Computed values

Task: estimate the DFT-PBEsol result for Rh2YB2C [I4/mmm] (after r2SCAN structural relaxation).
Answer: mean Fermi velocity 5.71 ×10⁵ m/s

Q: What does LAK give for Nb3Al2N [P4132] (r2SCAN structure)?
A: The mean Fermi velocity is 2.65 ×10⁵ m/s.